Computed values

With rVV10, we obtain for Bi substituting for V (next to 6 S) in MoVS3Se in P3m1 (1 in 6) a D(E) averaged from about 0.4 eV below to about 0.4 eV above E_F of 0.255 states/eV per atom, a spin polarization near E_F of -16.20 %, a M_tot per cell of 2.828 μB and a highest spin magnetic moment among all atomic sites of 0.851 μB.